{"compound": "clean (0001) surface of cobalt", "system": "MoCl5 adsorbed on a full inhibitor layer of aniline (bound by aniline → C6H6N* + ½ H2; 2.0 per nm²), 1.47 nm² supercell", "method": "r²SCAN+rVV10", "remark": "not checked against measurements; the inhibitors move aside, over an unknown barrier", "molecular adsorption energy (negative if bound) [eV]": -3.60}
{"compound": "Zn-Ti co-doped wurtzite Al0.67Sc0.33N with 8.33% Zn and 8.33% Ti on the cation sites", "system": "no applied stress, one SQS realization with cell contents Al24Sc16Ti4Zn4N48, uniformly poled (one domain)", "method": "r²SCAN", "remark": "the same calculation in r2SCAN+rVV10 missed its lab check; functionals disagree widely", "piezoelectric constant d33,f of a clamped film (along c) [pm/V]": 16.49}